First-principles data

With r2SCAN+rVV10, we obtain for Cu2VSe4 [P-42m] a Cu 3d contribution to N(EF) in states per eV per Cu atom of 0.64, a V 3d contribution to N(EF) in states per eV per V atom of 0.35 and a Se 4p contribution to N(EF) in states per eV per Se atom of 0.90. Calculations on Sn₂InAg [#160] with DFT-r2SCAN yield an Ag 4d contribution to N(EF) in states per eV per Ag atom of 0.076, an In 5s contribution to N(EF) in states per eV per In atom of 0.094, an In 5p contribution to N(EF) in states per eV per In atom of 0.32, a Sn 5s contribution to N(EF) in states per eV per Sn atom of 0.096 and a Sn 5p contribution to N(EF) in states per eV per Sn atom of 0.51.